DFT results

We ran HSE06@PBE on a nanosheet of MoWSe₄ and found that its ionization potential is 5.3 eV.
When Sn2Ge3Si3 (space group R3m) is calculated with DFT-PBE, the formation energy is 0.1 eV/atom.
When tetragonal PtCo₆Fe (space group #123) is calculated with EAM (force field), the bulk modulus is 175 GPa.
We ran DFT (LDA) on cubic Ag₄ScMg₃ (space group #229) and found that its density of states within about 0.4 eV of the Fermi level is 0.545 states/eV per atom.
We ran vdW-DF-C09 on tetragonal Ti₂CaSr₂O₇ (space group #107) and found that its computed band gap is 1.8 eV.
When tetragonal Ni₃Zr₂Ca₂O₈ (space group #139) (with the lattice vectors of Sr₂Zr₂Ni₃O₈) is calculated with DFT-PBE, the computed band gap is 0.0 eV.
We ran DFT-r2SCAN on monoclinic W₃Nb₃C₂N₄ (space group #8) and found that its volume is 10 Å³/atom.
When hexagonal MoAsBr (space group #187) is calculated with rev-vdW-DF2, the density of states within about 0.2 eV of the Fermi level is 0.993 states/eV per atom.